Formula  Symmetry  Method  Result
γ-InSe  R3m  a fit to the RPA's screening (on r2SCAN's bands)  screening parameter μ 1.16 Å⁻¹
half-Heusler SnPtTi  -  HSE06 hybrid DFT  300 K lattice thermal conductivity (LTC) along a from the Peierls–Boltzmann equation using HSE06 19.94 W m⁻¹ K⁻¹; BTE-calculated LTC along the b axis at room temperature using HSE06 19.94 W m⁻¹ K⁻¹; HSE06 lattice thermal conductivity κ_lat in the c direction at room temperature from the phonon Boltzmann equation 19.94 W m⁻¹ K⁻¹; HSE06 BTE mean free path Λ_50 at 50% thermal conductivity accumulation at room temperature 138.8 nm; mean lattice contribution to the thermal conductivity at room temperature with all elements monoisotopic (Boltzmann equation, HSE06) 20.48 W m⁻¹ K⁻¹; 4-phonon scattering normalised by total scattering for heat-transporting modes at room temperature (phonon Boltzmann equation, HSE06 hybrid DFT) 4.0 %